r²SCAN gives B4SiU3 [Pmmm] (remark: the magnetic order is undecided) a total magnetic moment per atom of 0.00 μ_B/atom.

r²SCAN+U+rVV10 gives Br2CrI2V [C2/c] a largest atomic magnetic moment of 3.60 Bohr magnetons, a magnetization of 0.00 T and an energy gain of the FM state over the most stable alternative spin configuration of -27 meV per magnetic atom.

DD-RSH-CAM with spin-orbit coupling predicts that CuHgPS4 [I-4] has a calculated E_g^dir − E_g (DD-RSH-CAM) of 0.34 eV.

r²SCAN gives TlBiF6 [P-6] a cell volume per atom of 14.1 Å^3/atom.